Calculated properties

| formula | symmetry | system | functional | result |
|---|---|---|---|---|
| C₃Re₄W | P6̄m2, hexagonal | O as a dilute alloying solute | DFT (r2SCAN) | ΔH_sol(O on C site) -1.28 eV; ΔH_sol(O on C site) at saturation 1.83 eV; misfit volume of substitutional oxygen on the carbon sublattice 0.3 Å3 |
| Al₃Cu₂PdRhZn | P4mm, tetragonal | - | DFT (r2SCAN) | modulus of rigidity 58 GPa; Young's modulus 155 GPa |
| C₃Hf₂W(101̄) | C2/m, monoclinic | - | DFT (r2SCAN) | γ_surf 1.64 J/m² |
| F₈SrY₂ | C2/m, monoclinic | - | r2SCAN0 | magnetic moment per atom 0.00 μ_B/atom |
| Fe₃ScSi₂(101̄1) | P6/mmm, hexagonal | - | DFT (r2SCAN) | γ_surf 2.30 J/m² |
| BaInLaO₅Sr(100) | Pnma, orthorhombic | - | DFT (r2SCAN) | γ_surf 0.87 J/m² |
| O₃₅Pb₄Sr₁₁Ti₁₀ | I4, tetragonal | - | hybrid DFT (HSE06) | theoretical band gap E_g 2.94 eV |
| AsOsP | Pmn2₁, orthorhombic | - | an optimally tuned hybrid with spin-orbit coupling | theoretical band gap E_g 0.98 eV |
| CaSiTe₃ | R3̄, rhombohedral | - | r2SCAN+rVV10 | theoretical band gap E_g 0.00 eV |
| HfNi3 | P63/mmc | (20-21) surface, no spin | DFT (r2SCAN) | γ_surf 2.51 J/m² |
| Li₂Sn₂Te₃ | R3̄m, rhombohedral | - | G0W0@r2SCAN (with r2SCAN's spin-orbit coupling added) | theoretical lowest direct G₀W₀ quasiparticle gap including SOC 0.99 eV; theoretical E_g,dir − E_g (G0W0+SOC) 0.00 eV |
| CaMg₄N₄O₅Sr₆ | R3̄m, rhombohedral | - | DFT (r2SCAN) | magnetic moment per atom 0.00 μ_B/atom |